MgZnO2 in Pmc21, Nb on Zn's site, an ordered alloy
functional: DD-RSH-CAM
nearest-neighbor Nb-O distance (charge state +3): 1.84 Å
Nb displacement from the ideal lattice site, charge state +3: 0.08 Å
nearest-neighbor Nb-O distance (charge state +2): 1.90 Å
Nb displacement from the ideal lattice site, charge state +2: 0.23 Å
nearest-neighbor Nb-O distance (charge state +1): 2.02 Å
Nb displacement from the ideal lattice site, charge state +1: 0.27 Å